DFT results

Crystal, System, Theory, Remark, Core-level Sc 2p binding-energy shift (relative to the same site in the perfect crystal) [eV], Core-level Sc 2p binding-energy shift (relative to the mean over Sc's sites in the perfect crystal) [eV], Initial-state part of the Sc 2p shift (relative to the same site in the perfect crystal) [eV], Final-state (screening) part of the Sc 2p shift (relative to the same site in the perfect crystal) [eV]
cubic scandium(III) oxide, "oxygen divacancy, charge 0, atom: Sc with 4 O at 2.12 Å, 2.1 Å from the defect", r2SCAN ΔSCF, "such values missed their lab check, which had only other elements", -1.65, -1.67, -0.29, -1.36